[r2SCAN] (100) MgAl3SnN5 surface [I-4]: surface energy = 2.56 J/m2
[HSE06+D3] Mg2SnGeAs4 [I-42m]: net magnetic moment = 0.00 μB/atom
[HSE06 (on a learned potential's structures, which DFT didn't relax again where its forces were small, with any size correction from that potential's own relaxations, and in HSE06's lattice)] Mg2Ge3O8 [P4332], ion: Mg, by: interstitial, directions: 1 (remark: here with no correction for the supercell's size): migration barrier for interstitial Mg along the easiest path, by HSE06 = 2.42 eV
[r2SCAN+U] ordered W0.5Mo0.5O3 [P21/c]: formation energy = -2.02 eV/atom